Calculations on an O atom (neighbours Zn at 1.90 Å (which has 4 O), Zn at 2.17 Å (5 O), In at 2.20 Å (4 O), In at 2.34 Å (6 O); 2.48 Å from the defect) at interstitial H (charge -1; as H on metal; nearest metals Zn at 1.8 Å, In at 1.9 Å, Zn at 2.9 Å, Ga at 3.0 Å and Zn at 3.2 Å) in amorphous InGaZnO_x (In/Ga/Zn molar ratio 1/1/2) with LAK ΔSCF on r2SCAN geometries (remark: not checked against measurements; a learned potential made the glass; usually not the lowest form at this charge; without the cell's charged background, about 0.2 eV higher per unit of positive charge) yield an O 1s core-level binding energy shift relative to the O average in the defect-free film of -0.78 eV.